Formula  System  Theory  Remark  Result
Pd at the Cu(111)/B1-TaN(111) CSL interface (Ta termination)  A = 0.72 nm² per solute, coincidence lattice of 13:9 surface meshes, azimuthal rotation 13.9°, TaN strained by -2.3% and -2.3%  r²SCAN  not checked against measurements; an idealized interface, with no sites tried inside the TaN; the partner has distorted; the conductor would break within itself first  free-surface segregation energy of a solute from a substitutional site in bulk Cu to the Cu fracture surface (negative if bound) -0.19 eV
grain-boundary In in fcc Cu (Σ27 symmetric tilt, (115) plane, [1-10] axis)  1.00 nm² per solute atom  r²SCAN  not checked against measurements  surface segregation energy from a substitutional site in bulk Cu, solute at its most stable site on either fracture surface (negative if bound) -1.37 eV
Si at the coincidence interface of Cu(111) with β-Si3N4(0001)  one solute atom per 0.50 nm², matched at 9:1 surface cells, rotated by 0°, Si3N4 strained by -0.3% and -0.3%  r²SCAN  not checked against measurements; an idealized interface, with no sites tried inside the Si3N4; the fracture surfaces are metastable; the conductor would break within itself first; includes a transfer of charge that parted faces wouldn't have  solute segregation energy to the free Si3N4 fracture surface relative to a substitutional site in bulk Cu (negative if bound) -0.54 eV
Ir at the coincidence interface of Cu(111) with bcc Ta(110)  areal solute density 1/0.78 nm⁻², commensurate 14:10 surface cells, θ = 10.2°, ε(Ta) = 3.1%, -2.7%  r²SCAN  not checked against measurements; an idealized interface, with no sites tried inside the Ta; the conductor would break within itself first  free-surface segregation energy of a solute from a substitutional site in bulk Cu to the Cu fracture surface (negative if bound) 0.16 eV